Compound & Symmetry & Case & Method & Remark & Enthalpy of formation [eV per atom] \\
\hline
PbSb2Te4 & R-3m & sheet, 1 layer & DFT (r2SCAN) & doubtful: it includes the strain energy of another functional's geometry & -0.2 \\
Sr2ZrSnO6 & C2/m, No. 12 & - & DFT (PBE) & - & -2.7 \\
Cs2InBiBr5Cl & I4mm, No. 107 & - & DFT (PBE) & - & -1.3 \\
CsK3Cl2I2 & I4/mmm, No. 139 & - & DFT (r2SCAN) & - & -2.0 \\